Calculated properties

With r2SCAN meta-GGA, we obtain for tetragonal WMgSr2O6 a theoretical E_g^dir of 3.418 eV. In the lab, WMgSr2O6 (I4/m) shows an optical gap of 3.6 eV (onset of absorption, approximate). With GFN1-xTB (tight binding), we obtain for MoWZr2S8 [P3m1] (remark: doubtful: it relaxed to a cell whose proportions differ from the given one's by over 8%) a density of states N(E) averaged over approximately E_F ± 0.4 eV of 0.182 states/eV per atom. Calculations on the (11-20) surface plane of SnPbTe2 [R-3m] (9.0-Å-thick slab) with DFT (PBE) yield an EA of 3.92 eV. With rSCAN, we obtain for a neutral vacant Pd site (6-fold site) in Pd5La [P6/mmm] (periodic cell with 36 atoms) a density of states N(E) averaged over approximately E_F ± 0.4 eV of 0.678 states/eV per atom. With DFT (PBEsol), we obtain for RuAg [P-6m2] a unit cell dimension a of 2.701 angstrom, a cell length c of 4.724 angstrom, a crystallographic density D_x of 11.62 g/cm^3, a mean nearest-neighbour distance of 2.701 angstrom and a min. internuclear distance of 2.701 angstrom. Calculations on HfZn2O4 [Fd-3m] with MACE-MPA-0 (machine-learned potential) yield an average volume per atom of 12.1 A^3/atom. Calculations on a neutral native B interstitial in Na3BN2 [P2_1/c] (periodic cell with 24 atoms) with DFT-LDA yield a total magnetization of the cell of 1 μB and a largest on-site spin moment of 0.410 μB. Calculations on the (11-20) surface of GaBP2 [P3m1] (3.5 Å film) with HSE06 hybrid DFT yield a theoretical E_g of 1.99 eV. Calculations on the (11-20) surface plane of ordered In0.5Ga0.5P [P3m1] (10.0-Å-thick slab) with DFT (PBEsol) yield an ionisation energy of 5.30 eV. With DFT (PBE), we obtain for the (10-10) surface plane of 1T-NiTe2 (16.6-Å-thick slab) a γ_surf of 0.45 J/m^2. With LAK, we obtain for the (1 1 0) surface plane of ordered Sr0.5Ca0.5Te [P4/mmm] (16.2-Å-thick slab) an EA of 2.49 eV. Calculations on the (0001) surface plane of hcp Au [P6_3/mmc] (9.6-Å-thick slab) with DFT (PBE) yield a work function φ of 5.25 eV. Experiment gives Au (Fm-3m) a work function of 5.28 eV (contact potential difference). With MEAM (force field), we obtain for Co2FeMn [P4mm] (remark: without LO-TO splitting) a highest optical phonon frequency at Γ of 257 1/cm. With DFT (PBEsol), we obtain for a neutral vacant Li site in Ga2PdLi [Fm-3m] (periodic cell with 32 atoms) a density of states N(E) averaged over approximately E_F ± 0.4 eV of 0.242 states/eV per atom. With rev-vdW-DF2, we obtain for an isolated sheet of 6R-TaS2 (3-layer slab) a density of states N(E) averaged over approximately E_F ± 0.2 eV of 0.622 states/eV per atom. With PET-MAD-S 1.6 (machine-learned potential), we obtain for AlIn2P2Sb [P-3m1] a lowest ω_opt(Γ) (< 0 if imaginary) of 56.01 1/cm. With optB86b-vdW, we obtain for Al2CuO4 [Fd-3m] a net magnetic moment μ of 0.14 μB/atom. With DFT (PBEsol), we obtain for O incorporated on the C sublattice (site 3 of 3) in Mo3Ta2C5 [P-6m2] (20% O doping) a unit cell dimension a of 2.932 angstrom, a cell length c of 14.33 angstrom, a mean dopant–neighbour distance over the 6 closest atoms of 2.245 angstrom and a per-atom volume change ΔV/V_0 of 0.457 %. Calculations on a neutral vacant In site in AlInCu2O4 [C2/m] ((001) biaxial strain ε = -0.5% (indexed on the ordered crystal's axes), 32 atoms per cell, elemental reference states) with MACE-MPA-0 (machine-learned potential) yield an energy of formation of 3.10 eV. With DFT (PBE), we obtain for the (11-20) surface plane of ordered CdS0.5Se0.5 [R3m] (8.6-Å-thick slab) a γ_surf of 0.28 J/m^2. With SevenNet-0 (machine-learned potential), we obtain for ZnCdMgO3 [Cm] a bulk modulus B_0 of 112 GPa. With RPBE, we obtain for the (11-20) surface plane of ordered Hf0.5Ti0.5N [P-6m2] (9.1-Å-thick slab) a work function φ of 3.74 eV. With r2SCAN meta-GGA, we obtain for the (0 1 0) surface plane of GeSiN2O [Cm] (7.5-Å-thick slab) an ionisation energy of 6.73 eV. Calculations on the (10-10) surface of hcp Ir [P63/mmc] (11.8 Å film) with PET-OMat-S (machine-learned potential) yield a γ_surf of 2.21 J/m^2.